monoclinic HfO2 (space group P21/c), Al on Hf's site next to interstitial Cu, charge -1, spin 1/2, about C1 symmetry, nucleus: Hf with 7 O at 2.07 to 2.26 Å and 1 Cu at 2.71 Å, 2.71 Å from the atom with the most spin by DD-PBE0 on HSE06 geometries (remark: this charge is never the stable one) => atomic spin population (Voronoi partitioning) 0.117 electrons
4H-SiC, Rhᵢ, 4H polytype, charge +2, spin 1/2, about Cs symmetry, nucleus: Si with 4 C at 1.87 to 1.90 Å, 4.02 Å from the atom with the most spin, mean of 2 alike by hybrid DFT (HSE06) => atomic spin population (Voronoi partitioning) 0.006 electrons, site-projected net spin of s character (PAW sphere) 0.002 electrons, N_p↑ − N_p↓ in the atom's PAW sphere 0.004 electrons